DFT results

We ran hybrid DFT (HSE06) on the Cᵢ defect in B-niobium(V) oxide (space group C2/c) and found that its shortest C–O separation, defect charge +4 is 1.27 Å, its shortest C–O separation, defect charge +3 is 1.27 Å and its shortest C–O separation, defect charge 0 is 1.20 Å.
When interstitial F in amorphous Ga-Zn-O with an Ga/Zn atomic ratio of 2/1 (at a site where it rests at charge -1 as a fluoride ion, with F bonded to Ga at 1.96 Å, Zn at 1.99 Å, Fermi level at the conduction band minimum, against ½F2) is calculated with DD-PBE0 (remark: a learned potential made the glass; not checked against measurements; one site in one model), the formation energy in charge state -1 is -3.96 eV.
We ran rev-vdW-DF2//r2SCAN+rVV10 on the reaction O-ZnEt* + O3 → O-Zn(CH2CH2-OOOH)* (oxidant's insertion; following O-H* + ZnEt2 → O-ZnEt* + C2H6; the grafted Zn is bonded to one O and one OH of the surface) on hydroxylated wurtzite ZnO(0001), with 5.6 bridging OH per nm² (1.08 nm² cell) (remark: not checked against measurements; a higher saddle may lie on the way; a spin crossing wasn't calculated; one determinant describes ozone poorly; the polar slab has an unscreened field) and found that its apparent barrier referenced to separated reactants is -0.38 eV and its Ea,rev is 1.68 eV.
We ran r2SCAN + transition-state theory with r2SCAN vibrations on a single Si vacancy at the Si-terminated RuSi(210) surface (CsCl type) (ideal cut, lowest-energy termination) (remark: this method missed its lab check on pure metals' adatoms; this ideal face wouldn't be stable in equilibrium) and found that its log10[Dd (cm²/s)] along [001] at T = 300 °C is -11.1, its log10 of the surface-layer thickness–diffusivity product for mass transport (δD, cm^3 s^-1), 100 °C, along [001], at exact stoichiometry is -28.7, its log10 of the surface-layer thickness–diffusivity product for mass transport (δD, cm^3 s^-1), 300 °C, along [001], at exact stoichiometry is -22.2 and its log10 of the surface-layer thickness–diffusivity product for mass transport (δD, cm^3 s^-1), 400 °C, along [001], at exact stoichiometry is -20.4.
We ran RPBE//PBE0-D3(BJ) on the gas-phase reaction Zr(N(CH3)2)3Cp → ZrH(N(CH3)2)2Cp + CH3NCH2 (remark: the same calculation in ωB97M-V missed its lab check on main-group barriers) and found that its single-step activation enthalpy at 298 K is 187.6 kJ mol⁻¹.
When the band of the O-H stretch of OH bonded to Si (2 modes per cell) at the reacting site before the step O-H* + SiHCl3 → O-SiHCl2* + HCl on amorphous SiO2 with 4.1 OH per nm² (1.5 nm² cell) is calculated with DFT (PBEsol) (remark: not checked against measurements; one small patch, and a learned potential made the glass; rough, from few k-points), the absolute IR intensity A per cell (E ∥ surface, both directions summed) is 160 km/mol.
We ran HSE06 on r2SCAN+rVV10 geometries on a vacancy of O at the 180° domain wall on (11-20) in R3c LiNbO3 (the Y wall, charge +2, defect at (0.25, 0.625, 0.875) of the non-polar parent's rhombohedral cell, one defect per 82 Å² of wall) (remark: not checked against measurements) and found that its domain-wall motion barrier without the defect, for the same wall area is 0.219 eV.
We ran harmonic transition-state theory on r2SCAN+rVV10//rev-vdW-DF2 on the H-transfer step from adsorbed CH₃CH(CH₃)OH to the Ir(111) surface, CH₃CH(CH₃)OH* → CH₃CH(CH₂)OH* + H* (remark: the same calculation in rev-vdW-DF2 missed its lab check on barriers) and found that its 200 °C forward rate constant, log10(k/s⁻¹) is 7.0, its 300 °C forward rate constant, log10(k/s⁻¹) is 7.9, its 400 °C forward rate constant, log10(k/s⁻¹) is 8.5, its log10 of the site-normalized backward rate constant in s⁻¹ at unit coverages, 300 °C is 5.1 and its log₁₀ of the surface reaction probability per collision from the gas phase at 300 °C is -0.2.